DFT results

formula & space group & system & functional & remark & result \\
\hline
baddeleyite-type HfO$_{2}$ & - & C$_{O}$-C$_{O}$ complex, charge -2, at a 4-fold site of O and a 3-fold site of O, C1 symmetry, local vibrational mode: the 2nd highest of 2 & PBEsol at r2SCAN's lattice & its lab check passed, but had no case like this; may lie within the host's longitudinal optical band & wave number within the harmonic approximation 812 cm-1 \\
otherwise H-passivated (110) surface of Si & - & band of the symmetric N-H stretch of NH2 bonded to Si (one mode per cell) at the reacting site after the step NH3(g) → NH2* + H* (at two bonded surface atoms (bare Si and bare Si)), cell area 1.3 nm² & PBEsol & the product may have lower forms & wave number (harmonic) 3394 cm-1 \\
a-SiO$_{2}$ with 4.1 surface OH sites per nm² & - & band of the bend of OH bonded to Si (mixed with the Si-O stretch of OH bonded to Si; the lower in wavenumber of 2 such; one mode per cell) at the reacting site before the step O-H* + O-SiCl3* → (O)2SiCl2* + HCl (earlier: SiCl4 binds at O-H and loses Cl as HCl), cell area 1.5 nm² & r2SCAN+rVV10 & such values missed their lab check in r2SCAN+rVV10; one small patch, and a learned potential made the glass & wave number (harmonic) 975 cm-1 \\
β-Si$_{3}$N$_{4}$ & - & H$_{i}$-H$_{i}$ complex, charge 0, C3h symmetry, local vibrational mode: the only one, mainly a stretch of H-H & PBEsol at r2SCAN's lattice & - & wave number within the harmonic approximation 4213 cm-1 \\
4H-SiC & P63mc & interstitial C next to interstitial H, 4H polytype, charge -1, C1 symmetry, local vibrational mode: the highest of 7 found about its light atoms, mainly a stretch of C-H & r2SCAN & further local modes may be missing & wave number within the harmonic approximation 2980 cm-1; wavenumber ν̃ in the harmonic approximation for ²H on the defect's H site 2181 cm-1; harmonic vibrational wavenumber after ¹²C → ¹³C isotopic substitution of the defect's C 2972 cm-1 \\
H-passivated Ge(100)-2×1 surface made up of H–Ge–Ge–H dimers & - & band of the rock of CH3 bonded to Si (mixed with the antisymmetric Si-C stretch of CH3 bonded to Si; the 3rd highest in wavenumber of 3 such; 3 modes per cell) at the reacting site after the step Ge-H* + SiMe3(NMe2) → Ge-SiMe3* + HNMe2, cell area 1.3 nm² & r2SCAN+rVV10 & the product may have lower forms & ω$_{harm}$ (intensity-weighted mean) 695 cm-1; harmonic wavenumber after deuteration (H → D) 545 cm-1 \\
Si0.5Ge0.5(100), with OH on each dimer's Si and H on its Ge, on alternate sides of the row & - & band of the bend of GeH bonded to Ge and two Si (4 modes per cell), cell area 1.2 nm² & rev-vdW-DF2 & one random arrangement of the alloy & ω$_{harm}$ (intensity-weighted mean) 533 cm-1 \\